Computed values

Q: What does DFT-PBE give for wurtzite GaN in P63mc (-1.5% biaxial strain in the (0001) plane)?
A: The strain energy is 6.735 meV atom⁻¹ and the average in-plane stress (tensile positive) is -6.233 GPa.

Task: estimate the revTPSS result for FeSe in P4/nmm, tetragonal (remark: doubtful).
Answer: DOS within ~0.2 eV of EF 0.763 states/eV per atom and ⟨vF⟩ 2.358 10⁵ m/s

Q: What does PET-MAD-S 1.6 (machine-learned potential) give for Ti2CSn MAX phase (+1.6% (0001) biaxial strain)?
A: The strain energy is 6.126 meV atom⁻¹ and the average in-plane stress (tensile positive) is 4.040 GPa.

Task: estimate the PBE0 result for Sc4InN5 in R-3m, rhombohedral.
Answer: calculated energy gap 2.18 eV